{"formula": "α-cristobalite SiO₂(101) surface with 4.9 single silanol groups per nm²", "case": "band of the rock of CH3 bonded to N (mixed with the antisymmetric N-C stretch of CH3 bonded to N; the 3rd highest in wavenumber of 3 such; one mode per cell) at the reacting site after the step O-SiMe3* + Sn(NMe2)4 → O-Sn(NMe2)3* + SiMe3(NMe2) (earlier: SiMe3(NMe2) binds at O-H and loses NMe2 as HNMe2), supercell cross-section 1.6 nm²", "xc": "DFT-PBEsol", "remark": "not checked against measurements; the product may have lower forms", "surface-normal component of the infrared intensity per cell [km/mol]": 1.8}
{"formula": "(0001) surface of β-Si₃N₄ bearing 6.0 NH₂ and 6.0 NH per square nanometer", "case": "band of the antisymmetric Si-N stretch of NH bonded to two Si (mixed with the bend of CH bonded to two C and Ru; one mode per cell) at the reacting site after the step Ru(chd)(CO)3 → Ru(chd)(CO)2* + CO (chd = 1,3-cyclohexadiene), supercell cross-section 1.5 nm²", "xc": "rev-vdW-DF2", "remark": "not checked against measurements; the product may have lower forms", "surface-normal component of the infrared intensity per cell [km/mol]": 2.3}
{"formula": "Si(110) covered with hydrogen except at the reacting site", "case": "band of the bend of SiH bonded to Ge and two Si (2 modes per cell) beside the reacting site before the step Si2H6(g) → Si2H5* + H* (at two bonded surface atoms (bare Si and bare Ge)), supercell cross-section 1.3 nm²", "xc": "DFT-PBEsol", "remark": "not checked against measurements; rough, from few k-points", "infrared intensity per cell, sum of the two in-plane polarizations [km/mol]": 520}